r2SCAN gives an O atom (bonded to 3 In and 1 Zn; 2.37 Å from the defect) at an O vacancy holding one H (charge -1; as H on metal; the missing O was bonded to 2 In, 1 Ga and 1 Zn; nearest metals Zn at 1.8 Å, Ga at 2.0 Å, In at 2.2 Å, In at 2.6 Å and In at 3.3 Å) in a-InGaZnO (In:Ga:Zn = 3:2:1) (remark: such values missed their lab check; a learned potential made the glass; it may ionize in a larger cell; metals trap two of the electrons, and in HSE06 such forms are almost never as stable as charge +1; includes a lasting rearrangement of the glass) a NQCC C_Q for ¹⁷O of -2.45 MHz and an asymmetry parameter of the nuclear quadrupole interaction of 0.82.